Simulation summary

Q: What does DFT (r2SCAN) give for a (010)-oriented surface of V3NiO (Cmcm, No. 63) (NM calculation)?
A: The surface energy is 1.65 J/m².

Q: What does r2SCAN+rVV10 give for a (101)-oriented surface of (C3AsN3BrF7)(C3AsN3F8)3 (P1, No. 1)?
A: The surface energy is 0.12 J/m².